Computed values

Crystal, Case, Method, Remark, Result
a single Sb adatom on Re(0001), -, r²SCAN+rVV10, not checked against measurements, adsorption energy from the free atom (negative if bound) -4.281 eV
a-In2O3, "In atom (with a share of the trapped electrons; neighbours O at 2.15, 2.20, 2.20, 2.27 and 2.37 Å; nearest metal In at 2.82 Å; 2.1 Å from the defect) at an O vacancy with one H 2.6 Å away (charge -1; as H on metal; the missing O was bonded to 4 In; the metals nearest to the vacant site are In at 1.8 Å, In at 2.1 Å, In at 2.3 Å, In at 3.0 Å and In at 3.9 Å)", r²SCAN, "a learned potential made the glass; it may ionize in a larger cell; metals trap two of the electrons, and in HSE06 such forms are almost never as stable as charge +1", gain of s electrons in the atom's sphere (relative to the same atom without the defect) 0.06
"indium-doped ZrO2 in the polar Pca2_1 phase, In on 6.25% of cation sites with compensating V_O on 1.56% of O sites", "(001) film, +2% biaxial strain, one Zr30In2O63 SQS, lowest-barrier unconstrained switching path found, 32 f.u.", DFT-LDA, not checked against measurements; the path passes a structure below both polar states; the saddle is unconfirmed, switching barrier 15.5 meV per formula unit
atomic Si adsorbed on Si-terminated TaSi2(10-12) precovered with 11.8 Si per nm², 1.53 nm² cell, RPBE//rev-vdW-DF2, the same calculation in rev-vdW-DF2 missed its lab check on clean surfaces; the surface itself rearranges, formation energy (against SiH4(g) and H2(g)) 0.04 eV; change in adsorption energy from the clean surface (positive if weaker) 0.19 eV
α-cristobalite SiO2(101) surface with 4.9 single silanol groups per nm², "band of the scissor of CH2 bonded to two C (one mode per cell) at the reacting site before the step O-Ru(EtCp)* + N2H4 → O-Ru(NHNH2)* + EtCpH (earlier: Ru(EtCp)(dmpd) binds at O-H and loses dmpd as Hdmpd; dmpd = 2,4-dimethylpentadienyl), simulation cell of 1.6 nm²", r²SCAN+rVV10, -, share of the named motion in the band 73 %
Ag_5 on ML 1T-SnS2, "most stable structure located, not reacted with the substrate", r²SCAN+rVV10, this method missed its lab check, binding energy per atom against isolated adatoms (positive if bound) 0.31 eV; energy to detach one atom as an isolated adatom 0.39 eV; energy per atom relative to the bulk metal 1.10 eV; binding energy per atom against free atoms (positive if bound) 2.07 eV; energy to split into adsorbed clusters of 3 and 2 atoms 1.22 eV
reaction SiH3CH3* → SiH2CH3* + H* on Si-terminated MnP-type RhSi(011) (axes b < a < c) precovered with 8.8 CH3 per nm², A = 1.58 nm², harmonic transition-state theory on optB88-vdW//rev-vdW-DF2, "the same calculation in rev-vdW-DF2 missed its lab check on clean surfaces' barriers; the layer rearranges into a lower form than its reference; the layer has a lower arrangement that the search missed; the barrier may be too high, as the path starts above the reactants' lowest state; counts from the reactant's rearranged layer; the top may be too high, as its layer is in a higher form than the reactant's; the search may have missed a lower arrangement of the layer", log10 of the forward rate constant in s⁻¹ (200 °C) -4.5; log10 of the forward rate constant in s⁻¹ (300 °C) -2.0; log10 of the forward rate constant in s⁻¹ (400 °C) -0.3
the transition state of the gas-phase addition MoOCl3 + BCl3 → Mo(BCl2O)Cl4, "doublet path, step 2 of 2", ωB97X-D3(BJ), -, magnitude of the imaginary frequency 224 cm-1; total Hirshfeld charge on the first reactant's atoms 0.13 e; net spin population on the first reactant's atoms 0.96
tetragonal strontium titanium oxide, "rhenium substitutional on titanium, charge +2, spin 1/2, about C1 symmetry, nucleus: O with 1 Re at 1.91 Å, 1 Ti at 2.09 Å and 2 Sr at 2.73 Å, 1.91 Å from the atom with the most spin, mean of 2 alike", HSE, some of the distortion may be the host's own, principal ¹⁷O hyperfine value (smallest in size) 8.70 MHz; principal ¹⁷O hyperfine value (middle in size) 9.77 MHz; principal ¹⁷O hyperfine value (largest in size) -31.3 MHz; core-polarization part of the isotropic ¹⁷O hyperfine coupling 9.62 MHz
amorphous HfAl2O5, one H2 molecule, PBE0-D3(BJ) on r²SCAN+rVV10 geometries, "not checked against measurements; a learned potential made the glass; for the intact gas, which may also react with the glass", "solution energy at the lowest site (from the free gas, negative if bound, median over 5 cells) 0.19 eV"
amorphous In-Zn mixed oxide with a molar In-to-Zn ratio of 1:2, "O atom (bonded to 2 In and 2 Zn; 3.02 Å from the defect) at an O vacancy (charge +2; the missing O was bonded to 3 In and 1 Zn; nearest metals In at 2.2 Å, Zn at 2.2 Å, In at 2.5 Å, In at 2.5 Å and Zn at 3.2 Å)", LAK on r²SCAN geometries, such values missed their lab check; a learned potential made the glass; includes a lasting rearrangement of the glass, quadrupole coupling C_Q of ¹⁷O -3.77 MHz
bare α-Al2O3(0001), "band of the Al-O stretch of O bonded to two Al and Hf (one mode per cell) at the reacting site after the step HfCl4 → HfCl3* + Cl*, 1.4 nm² cell", r²SCAN+rVV10, "other bonds also changed, which the equation doesn't show; the product may have lower forms; less sure, as it couples to atoms that were held", share of the named motion in the band 67 %
amorphous Ga-Zn oxide (Ga:Zn = 5:1), "O atom (neighbours Ga at 1.92 Å (which has 5 O), Ga at 1.96 Å (5 O), Zn at 1.96 Å (4 O), Zn at 2.18 Å (4 O); 2.53 Å from the defect) at interstitial H (charge -1; as H on metal; nearest metals Zn at 1.7 Å, Ga at 1.7 Å, Zn at 2.8 Å, Ga at 3.1 Å and Ga at 3.1 Å)", r²SCAN, "not checked against measurements; a learned potential made the glass; usually not the lowest form at this charge; without the cell's charged background, about 0.2 eV higher per unit of positive charge; with the core hole its sign may differ", initial-state O 1s binding-energy shift (relative to its element's mean in the defect-free film) -0.68 eV; initial-state O 1s binding-energy shift (relative to the same atom without the defect) -0.89 eV
Au monomer on Mo(100), -, GGA-PBEsol, -, energy change on exchange with a surface atom 0.143 eV
amorphous La2Si2O7, "reaction La-O + H2 → La-H + H-O of one molecule with one La-O bond, at one 2.36 Å bond picked for a low transition state and for a low product, with the attacked La bonded to 7 O, and the leaving O to 3 La at angles of 109° and 110° to the bond", transition-state theory on r²SCAN+rVV10, not checked against measurements; a learned potential made the glass; the search is unsure in glasses with a metal; the attacked bond doesn't fully break; no tunnelling or back reaction, "log10 of the rate per bond in s⁻¹ (in equilibrium with the gas at 1 bar, 400 °C) 4.0; log10 of the rate per bond in s⁻¹ (in equilibrium with the gas at 1 bar, 900 °C) 5.2"
"amorphous Si3N4 surface with F and NH densities of 4.3 and 4.3 nm⁻², respectively", "Al atom (bonded to 2 C and Cl, and to N of the surface) of intact adsorbed AlMe2Cl, coverage 0.86 × 10¹⁴ cm⁻²", r²SCAN+rVV10, "one small patch, and a learned potential made the glass; the surface is metastable, as it has a lower form", shortest bond length Al-C 1.95 Å; longest bond length Al-C 1.96 Å; bond length Al-Cl 2.18 Å; bond length Al-N (to the surface) 2.03 Å; height above the adsorbate-free surface's top heavy atom 1.1 Å